Simulation summary

SrFeTeO6 in C2 by r2SCAN => nearest neighbours (Fe–O) 1.86 Å, nearest neighbours (Te–O) 1.89 Å, nearest neighbours (Sr–O) 2.52 Å
HfFe2Si2 in Pbcm, (010) surface, ending in Fe over Si by r2SCAN => surface energy 2.25 J/m²
FeCo3Ga2 in P4/mmm, (100) surface, ending in half a plane of FeGa2 over 3 Co by r2SCAN => surface energy 2.51 J/m²
Co4SnSb12 in Im-3, (110) surface, ending in 2 Sb over Co2Sb2 by r2SCAN => work function 4.68 eV
monoclinic Cd1 Cu2 Ge1 S3 Te1 in Cm, No. 8, Sb substituting for Ge by r²SCAN with HSE06 band edges => emission width at 300 K (hole capture at charge 0) 0.24 eV
AgInS2 in Pna21, Ni on In's site by r²SCAN with HSE06 band edges (remark: further charges may be stable) => zero phonon line (hole capture at charge -1) 0.95 eV, relaxation energy (hole capture at charge -1) 0.20 eV, mean phonon energy (hole capture at charge -1) 28 meV, lower bound on the Huang Rhys factor (hole capture at charge -1) 7.0, classical barrier to nonradiative capture (hole capture at charge -1) 0.72 eV, emission peak if radiative (hole capture at charge -1) 0.75 eV
CsNi2F6 in Fd-3m, (100) surface, ending in CsF4 over F by r2SCAN => work function 6.78 eV
monoclinic F6 Sn1 Zr1 in P2/c, No. 13, S substituting for F, 4g site at (0.24, 0.31, 0.42) by r²SCAN+rVV10 with HSE06 band edges (remark: further charges may be stable) => zero phonon line (electron capture at charge 0) 3.09 eV, relaxation energy (electron capture at charge 0) 1.29 eV, mean phonon energy (electron capture at charge 0) 49 meV, lower bound on the Huang Rhys factor (electron capture at charge 0) 26.4, classical barrier to nonradiative capture (electron capture at charge 0) 0.63 eV, emission peak if radiative (electron capture at charge 0) 1.80 eV
BiFe0.125Al0.875O3 in R3c, random alloy by r²SCAN+U => volume 11.3 Å³ per atom
antifluorite dilithium oxide, vacancy-mediated Li self-diffusion, ion charge: 1, path: the easiest by r²SCAN on a learned potential's paths => migration barrier 0.28 eV
monoclinic Al2 Ga1 N3 in Cc, No. 9, Ga vacancy by r²SCAN with HSE06 band edges => emission width at 300 K (electron capture at charge -2) 0.56 eV
tetragonal Al1 Mo1 O6 Sr2 in I4/mmm, No. 139, (1 1 0) surface plane, top layer Sr2O2, then AlMoO4, from the bulk band edges by r²SCAN+U => electron affinity 1.80 eV
tetragonal Be1 Mg1 Te2 in I-42d, No. 122, (1 0 1) surface plane, top layer a half layer of Te, then Mg, from the bulk band edges by HSE06 => electron affinity 3.10 eV
orthorhombic cadmium diphosphide, P vacancy, site 4a: 0.01 0.73 0.15 by r²SCAN with HSE06 band edges => unpaired electrons (charge +1) 0.00, unpaired electrons (charge 0) 1, unpaired electrons (charge -1) 0.00, unpaired electrons (charge -2) 1, unpaired electrons (charge -3) 0.00
tetragonal Be2 Ge1 P4 Si1 in I-4, No. 82, neutral Be vacancy, 2a site (0, 0, 0), Be-rich conditions by r2SCAN => formation energy 3.76 eV
tetragonal Mn1 Ru4 Ta5 in P4/mmm, No. 123 by r2SCAN => formation energy -0.31 eV per atom